Computed values

DFT-r2SCAN gives VHfO4 [#13] a cell volume per atom of 10 A^3/atom.
DFT-r2SCAN predicts that CaAl2O4 [P21/m] has a shear modulus μ of 100 GPa and a tensile modulus of 251 GPa.
DFT-r2SCAN gives Ge at infinite dilution in Mo7W24Ge [#225] (remark: with the Ge on W) a dopant solution energy of 0.71 eV, an enthalpy of solution of the dopant at saturation of 1.29 eV, a change in supercell volume induced by a single dopant atom of -1.5 Å³ and an E_b (solute–vacancy) of 0.46 eV.
DFT-r2SCAN gives Au4Mg4Ba5 [#87] a magnetization M of 0.0 μB per atom.